DFT results

At the r2SCAN+rVV10 level, the etch step (*Si)(*SiF)2SiF + H2O(g) → (*Si)(*SiF)2Si(OH) + HF(g) (H2O replacing F) on Si(110), with one F on each top Si atom (1.25 nm² cell) shows a change in the cell's outward dipole (at the transition state, from the surface before the step) of 0.25 e Å, a Hirshfeld charge of the reacting Si atom (at the transition state) of 0.17 e, a Hirshfeld charge of the reacting F atom (at the transition state) of -0.22 e, a Hirshfeld charge of the reacting O atom (at the transition state) of -0.14 e, a Hirshfeld charge of the reacting H atom (at the transition state) of 0.14 e and a change in the cell's outward dipole (after the step, with any gaseous product gone, from the surface before the step) of 0.09 e Å.

At the r2SCAN+rVV10 level, the etch step (*O)3SiF + HF(g) + NH3(g) → (*O)2SiF2 + *OH + NH3(g) (HF breaking the Si-O back bond, with NH3 as the proton's relay) on (10-10) face of α-quartz SiO2 carrying 7.6 vicinal silanol groups per nm² (in-plane cell area of 1.31 nm²) (remark: the reference surface relaxed to a lower form) shows a change in the cell's outward dipole (after the step, with any gaseous product gone, from the surface before the step) of -0.18 e Å.

According to r2SCAN+rVV10, the reaction O-Zr(NMe2)3* + H2O → O-Zr(NMe2)2(OH)* + HNMe2 (co-reactant's ligand exchange; following O-H* + Zr(NMe2)4 → O-Zr(NMe2)3* + HNMe2; the grafted Zr is bonded to one O and two OH of the surface) on hydroxylated α-Al2O3(0001) with 15.3 bridging OH per nm² (simulation cell of area 1.37 nm²) has a change in the cell's outward dipole (after the step, with any gaseous product gone, from the surface before the step) of -0.11 e Å.

At the r2SCAN+rVV10 level, the reaction O-H* + ZrBr4 → O-ZrBr3* + HBr (first ligand exchange) on hydroxylated monoclinic HfO2(-111) surface bearing 2.3 terminal OH and 2.3 bridging OH per nm² (simulation cell of area 1.31 nm²) (remark: other bonds change too) shows a change in the cell's outward dipole (at the transition state, from the surface before the step) of -0.51 e Å, a highest occupied level of the slab (after the step, with any gaseous product gone, relative to vacuum) of -7.45 eV, a lowest unoccupied level of the slab (after the step, with any gaseous product gone, relative to vacuum) of -3.35 eV and a change in the cell's outward dipole (after the step, with any gaseous product gone, from the surface before the step) of -0.58 e Å.

According to r2SCAN+rVV10, the etch step (*Ge)2(*GeH)Ge• + CF3I(g) → (*Ge)2(*GeH)GeI + CF3(g) (the dangling bond taking I from CF3I) on Ge(100)-(2×1):H with one H per dimer atom (in-plane cell area of 1.28 nm²) has a change in the cell's outward dipole (after the step, with any gaseous product gone, from the surface before the step) of -0.17 e Å.

At the r2SCAN+rVV10 level, the etch step ClF3(g) → ClF (near the surface, with no covalent bond to it) + F (on 1 As) + F (on 1 In) (ClF3 breaking its Cl-F bond) on bare In0.5Ga0.5As(110) (1.46 nm² cell) (remark: a lower product lies off this path; the alloy is an ordered stand-in) shows a change in the cell's outward dipole (with the products adsorbed, from the surface before the step) of -0.75 e Å.

At the r2SCAN+rVV10 level, the etch step (*N)SiF3 + HF(g) + NH3(g) → *NH + NH3(g) + SiF4(g) (HF breaking the last Si-N back bond, with NH3 as the proton's relay; once the site has reacted with 2 HF) on β-Si3N4(0001) with 6.0 F and 6.0 NH per nm² (1.50 nm² cell) shows a change in the cell's outward dipole (after the step, with any gaseous product gone, from the surface before the step) of 0.26 e Å.

At the r2SCAN+rVV10 level, the etch step CF4(g) → CF3 (near the surface, with no covalent bond to it) + F (on 1 Cu), with the surface's Cu-Cu and Cu-Cu formed (CF4 breaking its C-F bond) on clean Cu2O(111) surface (in-plane cell area of 1.24 nm²) (remark: the surface is metastable, as it has a lower form) shows a change in the cell's outward dipole (with the products adsorbed, from the surface before the step) of -0.35 e Å.